molybdenite (molybdenum(IV) sulfide) in P63/mmc, hexagonal, substitutional C impurity at the S site paired with the H interstitial, 2H polytype, at the measured lattice, charge -1, atom: Mo with 1 C at 2.11 Å and 5 S at 2.40 to 2.41 Å, 2.1 Å from the defect | PBEsol ΔSCF on r2SCAN geometries (remark: such values missed their lab check, which had only other elements) | Mo 3d core-level binding energy shift from the defect-free crystal: -0.62 eV